DFT results

r2SCAN predicts that CsCaCuH4 [P21/m] has a hole mass (normal to the ab plane) of 1.1 m_e, a hole mass (along a) of 3.4 m_e and a hole mass (along b) of 4.4 m_e.
r²SCAN+rVV10 predicts that Na2Se4SrTh [P2/m, #10] has a hole mass (at 2° from [101]) of 0.78 m_e, a hole mass (along b) of 2.7 m_e and a hole mass (along [10−1]) of 6.1 m_e.
r2SCAN predicts that OsPdSb2Ti2 [I-42d, #122] has a hole mass (in the ab plane) of 0.98 m_e and a hole mass (along c) of 0.97 m_e.
r2SCAN predicts that Na5NbO5 [C2/c] has a hole mass (at 6° from the normal to the bc plane) of 4.7 m_e, a hole mass (at 6° from c) of 21 m_e and a hole mass (along b) of 41 m_e.
r²SCAN+U gives In2O4W [P-3m1, #164] a hole mass (in the ab plane) of 1.1 m_e and a hole mass (along c) of 0.78 m_e.
r2SCAN gives NaO3RbSe [P-3m1, #164] a hole mass (in the ab plane) of 40 m_e and a hole mass (along c) of 1.7 m_e.
r2SCAN predicts that Ba2BiLaO6 [R-3, #148] has a hole mass (in the ab plane) of 3.6 m_e and a hole mass (along c) of 3.9 m_e.
r²SCAN+rVV10 predicts that C8H12N2O2 [P2_1/c, #14] has a hole mass (along a) of 1.9 m_e.
r2SCAN gives Au4P8Si [I4_1/a, #88] a hole mass (in the ab plane) of 1.0 m_e and a hole mass (along c) of 0.58 m_e.
r²SCAN+U gives F2Mn3O4 [P-1, #2] a hole mass (at 3° from [1−10]) of 1.7 m_e, a hole mass (at 3° from [11−1]) of 6.1 m_e and a hole mass (at 12° from [111]) of 46 m_e.
r2SCAN predicts that Li3PaPb2S6 [C2/m, #12] has a hole mass (at 7° from a) of 0.29 m_e, a hole mass (along b) of 0.58 m_e and a hole mass (at 7° from the normal to the ab plane) of 1.4 m_e.
r2SCAN gives LaO3Sb [R3m, #160] a hole mass (in the ab plane) of 4.3 m_e and a hole mass (along c) of 6.8 m_e.
r2SCAN gives Al7FO16Sr6 [I-42d, #122] a hole mass (in the ab plane) of 24 m_e and a hole mass (along c) of 44 m_e.
r2SCAN predicts that FO5TiTlW [Ima2, #46] has a hole mass (along a) of 1.9 m_e, a hole mass (along b) of 4.2 m_e and a hole mass (along c) of 15 m_e.
r²SCAN+U predicts that BNiO5Sb [C2/c, #15] has a hole mass (at 14° from the normal to the bc plane) of 1.4 m_e, a hole mass (along b) of 4.2 m_e and a hole mass (at 14° from c) of 4.3 m_e.
r²SCAN+rVV10 gives BaBiCdK2Sb [Pmc2_1, #26] a hole mass (along a) of 0.37 m_e, a hole mass (along c) of 0.63 m_e and a hole mass (along b) of 5.7 m_e.
r²SCAN+rVV10 predicts that C14H13CoNO7 [P-1, #2] has a hole mass (at 3° from a) of 35 m_e.
r²SCAN+rVV10 predicts that C6H10N8O12Sr [C2/c, #15] has a hole mass (along b) of 2.5 m_e and a hole mass (at 4° from a) of 23 m_e.
r²SCAN+U predicts that FeTe2O5 [Pna21] has a hole mass (along a) of 19 m_e.
r²SCAN+U predicts that RbCrP2O7 [P21/c] has a hole mass (along b) of 6.4 m_e, a hole mass (at 3° from a) of 10 m_e and a hole mass (at 3° from the normal to the ab plane) of 12 m_e.
r2SCAN predicts that α-S3Tb2 has a hole mass (along a) of 0.61 m_e, a hole mass (along c) of 0.99 m_e and a hole mass (along b) of 1.1 m_e.
r²SCAN+U predicts that F4FeK [Pnma, #62] has a hole mass (along c) of 3.4 m_e, a hole mass (along a) of 6.3 m_e and a hole mass (along b) of 9.7 m_e.
r²SCAN+rVV10 predicts that Cl10ORb4Ru2 [I4/mmm, #139] has a hole mass (in the ab plane) of 2.4 m_e.
r²SCAN+U gives GeNi2O6Sc [P1, #1] a hole mass (at 5° from [10−1]) of 6.0 m_e, a hole mass (at 9° from [101]) of 9.0 m_e and a hole mass (at 2° from the normal to the ac plane) of 13 m_e.